DFT results

[PET-MAD-S 1.6 (machine-learned potential)] orthorhombic Br2K2P2Zn3 [Ima2]: softest optical mode frequency at q = 0 (negative if unstable) = 10.34 cm-1
[PBE] ordered Hf0.5Ti0.5Se2, free-standing 2D crystal, uniaxial ε = +4% along the shortest lattice translation: strain-induced change in total energy = 10.10 meV atom⁻¹, uniaxial membrane stress (negative in compression) = 2.208 N/m
[revPBE] hexagonal GeS (germanium(II) sulfide) [P6_3/mmc]: DOS near E_F (about ±0.2 eV) = 0.128 states/eV per atom
[rev-vdW-DF2] monoclinic NbS8Sn3 [Pm]: volumetric mass density = 4.321 g/cm3, avg. NN distance r_NN = 2.528 angstrom, a-axis lattice constant = 6.436 angstrom, lattice constant b = 3.623 angstrom, length of lattice vector c = 11.63 angstrom, conventional unit cell angle β = 90.26 deg